the second transition state in the aqueous cleavage of the Hf-O bond of Hf(OH)3-OSi(OH)3 (a cluster model of a silicate of Hf) by H3PO4, 3 further explicit waters, etchant at 1 mol/L, a path on which the metal first binds the new group; at this point: H transfer by B3LYP-D4/C-PCM => hafnium–oxygen separation along the bond to the leaving group 2.224 Å, magnitude of the imaginary frequency ν‡ 756 cm-1
β-Ga2O3 in C2/m, monoclinic, pair made of a silicon substitutional on gallium and the hydrogen interstitial, charge 0, at a 4-fold site of Ga, C1 symmetry, local vibrational mode: the highest of 5, mainly a stretch of Si-H by HSE06 at r2SCAN's lattice (remark: rough, as the stretch pulls hard on its neighbours) => ν_harm 1917 cm-1
MnP-type NiSi 113° (-1 0 2)/(0 2 -1) asymmetric GB by r2SCAN + Landauer transport (remark: this method missed its lab check on pure metals' clean boundaries) => area-specific resistance 2.16 fΩ m², mean electron reflectivity seen from the (-1 0 2) grain 55.5 %, mean electron reflectivity seen from the (0 2 -1) grain 54.5 %, conductance per area from the Landauer formula 0.2546 ×10¹⁵ S/m²
gas-phase reaction Hf(NMe2)(OMe)3 → Hf(OMe)3 + NMe2 by PBE0-D3(BJ) (remark: not checked against measurements) => bond dissociation enthalpy, ΔH_298 356.1 kJ/mol, reaction entropy at 298 K and 1 bar 200 J/(mol K)
InGaZnO4 in P2/m, monoclinic, platinum substitutional on gallium, Ga and Zn ordered in rows, charge +2, spin 1/2, about C1 symmetry, nucleus: O with 1 Pt at 1.85 Å and 2 Zn at 2.10 to 2.13 Å, 1.85 Å from the atom with the most spin by HSE => isotropic part of the ¹⁷O hyperfine tensor -16.6 MHz, anisotropic ¹⁷O hyperfine coupling constant b (A∥ = a + 2b) -33.8 MHz, e²qQ/h for ¹⁷O -12.5 MHz, quadrupole asymmetry parameter 0.73, net spin within the atom's Voronoi cell 0.179 electrons, site-projected net spin of s character (PAW sphere) 0.003 electrons
Al3Sc in Pm-3m, cubic, chlorine interstitial, most stable site, Cl next to 4 Al and 2 Sc, host Al displaced off the lattice sites, Cl taken from HCl with release of H2 by r²SCAN (remark: not checked against measurements) => energy of solution ΔE_sol (ZPE not included) 4.32 eV, ZPE-corrected solution energy 4.31 eV
clean tungsten (110) surface, reaction [C2H5O]* + MoCl5 → Cl* + [C2H5O]MoCl4 at a full inhibitor layer of ethanol (bound by EtOH → C2H5O* + ½ H2; 6.7 per nm²), 1.48 nm² cell, gas at 10 Pa by transition-state theory on optB88-vdW//r2SCAN+rVV10 (remark: not checked against measurements; a lower path may exist; each molecule is taken to wait as the bound ion; from a constrained structure, not a true saddle; with estimated vibrations) => log10 of the reaction probability at 400 °C -5.4
amorphous In-Ga-Zn oxide (In:Ga:Zn = 3:2:1), O atom (neighbours In at 2.10 Å (which has 5 O), In at 2.12 Å (5 O), In at 2.24 Å (6 O), In at 2.49 Å (5 O); 2.94 Å from the defect) at an O vacancy (charge +1; the missing O was bonded to 3 In; nearest metals In at 2.1 Å, In at 2.4 Å, In at 3.2 Å, In at 3.3 Å and Ga at 3.5 Å) by r²SCAN (remark: not checked against measurements; a learned potential made the glass; it may ionize in a larger cell; this form is never the stable one in HSE06) => A_iso(¹⁷O) -81.0 MHz, smallest-magnitude ¹⁷O A-tensor principal component -76.0 MHz, ¹⁷O hyperfine coupling Ayy (intermediate-magnitude principal value) -77.0 MHz, largest-magnitude principal value of the ¹⁷O hyperfine tensor -89.0 MHz
CH3CHC* → CH2CHC* + H* on Ru(10-15) by optB88-vdW//rev-vdW-DF2 (remark: the same calculation in rev-vdW-DF2 missed its lab check) => reaction barrier measured from the adsorbed reactant 0.11 eV
gaseous Mo(O2CH), name: (formato)molybdenum by ωB97M-V//ωB97X-D3(BJ) (remark: a ground state's spin is unsure) => Mo-centred 5s character of the orbital holding the additional electron in the structurally relaxed anion 66 %, Mo-centred 4d character of the orbital holding the additional electron in the structurally relaxed anion 10 %, O-centred 2p character of the orbital holding the additional electron in the structurally relaxed anion 6 %, share of the attached electron's orbital in the relaxed anion not accounted for by the isolated atoms' occupied shells 15 %, r.m.s. radius of the attached electron's orbital in the geometry-optimised anion 2.3 Å
RuAl in Pm-3m, cubic, nitrogen interstitial, under 1 bar each of NH3 and H2, if no compound forms by r2SCAN+rVV10 on rescaled r2SCAN geometries (remark: not checked against measurements) => log₁₀ ceq (dissolved N atoms per host atom, T = 100 °C) -12.2, log₁₀ ceq (dissolved N atoms per host atom, T = 400 °C) -6.2, log₁₀ ceq (dissolved N atoms per host atom, T = 800 °C) -3.2
amorphous InGaZnO_x (In/Ga/Zn molar ratio 2/1/1), O atom (bonded to 3 In and 1 Ga; 2.61 Å from the defect) at interstitial H (charge -1; as H on metal; nearest metals In at 1.8 Å, In at 1.9 Å, Ga at 2.8 Å, In at 3.4 Å and Ga at 3.5 Å) by r²SCAN (remark: such values missed their lab check; a learned potential made the glass; usually not the lowest form at this charge; the sign means little, as η is near 1) => ¹⁷O quadrupole coupling C_Q (eQV_zz/h) 1.69 MHz, η (EFG) 0.91
Cl_O defect in a-In-Ga-Zn-O with a cation ratio of In:Ga:Zn = 10:1:1, at an O site originally bonded to Ga at 1.84 Å, In at 2.04 Å, In at 2.14 Å by HISS (remark: a learned potential made the glass; not checked against measurements; one site in one model; the ion has left its site, so it's more like an interstitial near a neutral vacancy; includes a lasting rearrangement of the glass) => (+/-) thermodynamic transition level below the conduction band edge -0.29 eV
ligand-exchange pathway from TiBr4 + SiH(CH3)3 to TiHBr3 + SiBr(CH3)3 in the gas phase by r2SCAN-D4//ωB97X-D3(BJ) (remark: not checked against measurements) => enthalpy of reaction at 298 K 76.8 kJ/mol
zinc-blende AlAs in F-43m, cubic, oxygen substitutional on arsenic, charge +1, atom: As with 4 Al at 2.39 to 2.49 Å, 4.6 Å from the defect by PBEsol ΔSCF on r2SCAN geometries (remark: such values missed their lab check) => As 3d core-level shift relative to the perfect crystal 0.46 eV
WN in Pm-3m, cubic, dissolved Ti, rich limits set by the pure elements or spontaneous vacancies, ignoring other compounds by optB86b-vdW on r2SCAN geometries (remark: not checked against measurements; this route is in doubt) => activation energy for interstitial diffusion at equilibrium under W-rich conditions, referenced to the most stable site 6.16 eV, activation energy for interstitial diffusion at equilibrium under N-rich conditions, referenced to the most stable site 6.16 eV